First-principles data

With TM, we obtain for Si substituting for Ge in Sc4Ge3 (space group I-43d) (1 in 12) (remark: doubtful: it includes the strain energy of another functional's geometry) a substitution energy of 0.3 eV.